Computed values

Crystal	Symmetry	System	Theory	Remark	Result
orthorhombic BeN$_2$Si	Pna2$_1$	W-on-Si substitution, substituted fraction x = 1/16	HISS	doubtful	theoretical widest band gap in the vicinity of the Fermi level 3.178 eV
AuInSn	F$\bar{4}$3m	-	DFT-PBEsol	-	formation energy from the elements -0.21 eV per atom
TiCuAl	P-6m2	-	DFT-PBEsol	-	average volume per atom 14.4 Å^3/atom
In$_3$NP$_2$	Imm2	(100) surface plane, 7.9 Å thick	MS-PBEl	-	ionisation energy 5.25 eV
C$_3$Ga$_2$N$_3$V$_8$	P$\bar{3}$m1	-	PET-MAD-S 1.6 (machine-learned potential)	-	formation energy from the elements -0.84 eV per atom
Al$_2$Ga$_2$NP$_3$	P3m1	(11$\bar{2}$0) surface plane, 5.5 Å thick	HSE12	doubtful: it includes the strain energy of another functional's geometry	specific surface energy 0.69 J m⁻²
Sr5MgIn4	P4/mmm	(110) surface, 11.4 Å film	DFT-r2SCAN	-	average nearest-neighbor distance 3.440 Å; distance between the top and bottom atomic planes of the slab 9.184 Å; closest atom–atom distance 3.395 Å
H$_5$K$_3$Pt	P4/mbm	-	DFT-r2SCAN	-	unit-cell parameter a 7.348 Å; unit-cell parameter c 5.718 Å
Al$_2$BaO$_7$Sb$_2$	R32	Ga-on-Al substitution, substituted fraction x = 1/8	DFT-r2SCAN	-	substitutional energy 3.25 eV
AsPRh	P2$_1$/c	(001) surface plane, 11.0 Å thick	PET-OMAD-S (machine-learned potential)	-	specific surface energy 1.23 J m⁻²
Ca2Au3InAl4	P-4m2	Ge substituting for In, 1 in 4	DFT-r2SCAN	-	DOS within ~0.4 eV of E$_F$ 0.371 states/eV per atom
AgCu$_3$	P4/mmm	(110) surface plane, 11.4 Å thick	DFT-r2SCAN	doubtful	DOS within ~0.2 eV of E$_F$ 0.341 states/eV per atom